Computed values

1. cubic diamond (carbon), defect pair of a substitutional beryllium atom and a substitutional nitrogen atom, in its lowest form at each charge: DD-r2SCAN algebraically smallest eigenvalue of Pij, the elastic dipole tensor, in the -1 charge state with EF at the valence-band edge (positive if the crystal expands) 7.9 eV, median eigenvalue of Pij for q = -1 and EF = Ev (positive = lattice expansion) 9.4 eV, maximum principal elastic dipole, charge -1, EF − E_VBM = 0 (positive for expansion) 9.4 eV
2. 4H-SiC (space group P63mc), Cl on C's site next to vanadium (V, which isn't a vacancy) on Si's site, in its lowest form at each charge: r²SCAN (remark: not checked against measurements) algebraically smallest eigenvalue of Pij, the elastic dipole tensor, in the +2 charge state with EF at the valence-band edge (positive if the crystal expands) 4.5 eV, median eigenvalue of Pij for q = +2 and EF = Ev (positive = lattice expansion) 27.1 eV, maximum principal elastic dipole, charge +2, EF − E_VBM = 0 (positive for expansion) 27.1 eV
3. monoclinic HfO2 (space group P21/c), Al on Hf's site next to S on O's site, in its lowest form at each charge: r²SCAN (remark: not checked against measurements) algebraically smallest eigenvalue of Pij, the elastic dipole tensor, in the +3 charge state with EF at the valence-band edge (positive if the crystal expands) -5.5 eV, median eigenvalue of Pij for q = +3 and EF = Ev (positive = lattice expansion) 9.9 eV, maximum principal elastic dipole, charge +3, EF − E_VBM = 0 (positive for expansion) 12.3 eV
4. wurtzite AlN (space group P63mc), Zn on Al's site next to Zn on Al's site, in its lowest form at each charge: HSE06 (remark: not checked against measurements) algebraically smallest eigenvalue of Pij, the elastic dipole tensor, in the -1 charge state with EF at the valence-band edge (positive if the crystal expands) 1.9 eV, median eigenvalue of Pij for q = -1 and EF = Ev (positive = lattice expansion) 15.3 eV, maximum principal elastic dipole, charge -1, EF − E_VBM = 0 (positive for expansion) 15.5 eV
5. cubic gallium(III) arsenide, defect pair of copper substituting for gallium and nitrogen substituting for arsenic, in its lowest form at each charge: DD-r2SCAN algebraically smallest eigenvalue of Pij, the elastic dipole tensor, in the -1 charge state with EF at the valence-band edge (positive if the crystal expands) -20.1 eV, median eigenvalue of Pij for q = -1 and EF = Ev (positive = lattice expansion) -14.8 eV, maximum principal elastic dipole, charge -1, EF − E_VBM = 0 (positive for expansion) -12.1 eV
6. corundum (aluminum oxide), defect pair of zinc substituting for aluminum and an oxygen vacancy, in its lowest form at each charge: r²SCAN (remark: not checked against measurements) algebraically smallest eigenvalue of Pij, the elastic dipole tensor, in the -1 charge state with EF at the valence-band edge (positive if the crystal expands) -0.3 eV, median eigenvalue of Pij for q = -1 and EF = Ev (positive = lattice expansion) 3.8 eV, maximum principal elastic dipole, charge -1, EF − E_VBM = 0 (positive for expansion) 9.8 eV
7. monoclinic ZrO2 (space group P21/c), Sc on Zr's site next to Sc on Zr's site, in its lowest form at each charge: HSE06 (remark: not checked against measurements) minimum principal component of the elastic dipole tensor for q = 0 (positive = expansive) -5.3 eV, intermediate principal elastic dipole component, charge 0 (sign convention: positive = expansive) -1.9 eV, elastic dipole tensor, max. principal value (q = 0, > 0 for expansion) 3.3 eV
8. Nb (space group Im-3m), In on Nb's site next to a vacancy of Nb, in the lowest form on its migration path: PBEsol (remark: a rival form or path lies close; this method missed its lab check) lowest principal value of the force dipole tensor (positive when it dilates the crystal) -7.9 eV, middle principal value of the elastic dipole tensor Pij (positive = expands the crystal) -4.6 eV, largest eigenvalue of the defect force-dipole tensor (positive when the defect expands the lattice) -4.6 eV
9. A-lanthana, defect pair of fluorine substituting for oxygen and germanium substituting for lanthanum, in its lowest form at each charge: HSE06 (remark: not checked against measurements) minimum principal component of the elastic dipole tensor for q = 0 (positive = expansive) 1.1 eV, intermediate principal elastic dipole component, charge 0 (sign convention: positive = expansive) 2.2 eV, elastic dipole tensor, max. principal value (q = 0, > 0 for expansion) 6.1 eV
10. hexagonal gallium(III) nitride, defect pair of arsenic substituting for nitrogen and calcium substituting for gallium, in its lowest form at each charge: DD-r2SCAN (remark: not checked against measurements) algebraically smallest eigenvalue of Pij, the elastic dipole tensor, in the +1 charge state with EF at the valence-band edge (positive if the crystal expands) 22.2 eV, median eigenvalue of Pij for q = +1 and EF = Ev (positive = lattice expansion) 35.3 eV, maximum principal elastic dipole, charge +1, EF − E_VBM = 0 (positive for expansion) 42.6 eV
11. α-quartz silicon dioxide, defect pair of hafnium substituting for silicon and hafnium substituting for silicon, in its lowest form at each charge: r²SCAN (remark: the pair may not be bound; not checked against measurements) minimum principal component of the elastic dipole tensor for q = 0 (positive = expansive) 6.2 eV, intermediate principal elastic dipole component, charge 0 (sign convention: positive = expansive) 6.3 eV, elastic dipole tensor, max. principal value (q = 0, > 0 for expansion) 15.7 eV
12. CuAu-type As2GaIn, defect pair of silicon substituting for indium and zinc substituting for gallium, an ordered alloy, in its lowest form at each charge: r²SCAN (remark: not checked against measurements) minimum principal component of the elastic dipole tensor for q = 0 (positive = expansive) -7.6 eV, intermediate principal elastic dipole component, charge 0 (sign convention: positive = expansive) -6.1 eV, elastic dipole tensor, max. principal value (q = 0, > 0 for expansion) -5.7 eV